First-principles data

Compound  Method  Remark  Reaction threshold energy from thermochemistry at 0 K [eV]
gas-phase dissociative ionization e⁻ + Fe(CO)3(SMe2) → Fe(CO)2(SMe2)⁺ + CO + 2 e⁻  PBE0-D3(BJ)//ωB97X-D3(BJ)  not checked against measurements; a ground state's spin is unsure  7.55
the gas-phase dissociative electron attachment e⁻ + MoO2(NEt2) → MoO(NEt2)⁻ + O  PBE0-D3(BJ)//ωB97X-D3(BJ)  not checked against measurements  5.81